DFT results

Formula; Symmetry; Case; Functional; Result
ScCuCoGa; F-43m; in the unit cell of ScIrCoGa; HSE06; "D(E) averaged from about 0.2 eV below to about 0.2 eV above E_F 0.209 states/eV per atom; spin polarisation near the Fermi level 35.84 %; largest single-site spin moment (m_max) 1.860 μB"
Mg2HgO3; R-3m; -; LDA; electron effective mass m* 0.38 m0
SnPb3STeSe2; Pmm2; uniaxially strained by -1% along [100]; PET-OMat-S (machine-learned potential); "E(ε) − E(0) 0.370 meV/atom; σ (uniaxial, tension positive) -0.400 GPa"
Be2CdSe3; Cc; -; OFR2; mean atomic volume 20.2 Å³ per atom